Simulation summary

amorphous In-Zn oxide (In:Zn = 2:1), H atom (neighbours Zn at 1.74 Å (which has 3 O), In at 1.90 Å (5 O); nearest O at 2.46 and 2.48 Å) at an O vacancy holding one H (charge -1; as H on metal; the missing O was bonded to 3 In and 1 Zn; nearest metals Zn at 1.8 Å, In at 1.8 Å, In at 2.2 Å, Zn at 2.9 Å and In at 3.2 Å); r²SCAN (remark: such values missed their lab check, which had only other elements; a learned potential made the glass; it may ionize in a larger cell; metals trap two of the electrons, and in HSE06 such forms are almost never as stable as charge +1); quadrupolar coupling C_Q(²H) 0.052 MHz; asymmetry parameter of the nuclear quadrupole interaction 0.39
amorphous indium gallium zinc oxide with an atomic ratio of In:Ga:Zn = 1:3:6, H atom (of a hydroxyl; nearest O at 0.981 and 1.87 Å; its O has Ga at 1.89 Å (which has 4 O), Zn at 1.99 Å (4 O), Zn at 2.12 Å (5 O)) at interstitial H (charge -1; as a hydroxyl; nearest metals Ga at 2.3 Å, Zn at 2.4 Å, Zn at 2.5 Å, Zn at 2.6 Å and Zn at 2.6 Å); LAK on r2SCAN geometries (remark: such values missed their lab check, which had only other elements; a learned potential made the glass; metals trap two of the electrons, and in HSE06 such forms are almost never as stable as charge +1; includes a lasting rearrangement of the glass); quadrupolar coupling C_Q(²H) 0.242 MHz; asymmetry parameter of the nuclear quadrupole interaction 0.08